Computed values

| formula | space group | method | ρ [g cm⁻³] | E_hull (compound itself excluded from the hull) [meV atom⁻¹] | cohesive energy per atom [eV/atom] |
|---|---|---|---|---|---|
| monoclinic sodium cuprate(III) (NaCuO2) | C2/m | r2SCAN meta-GGA | 4.34 | -83 | 3.81 |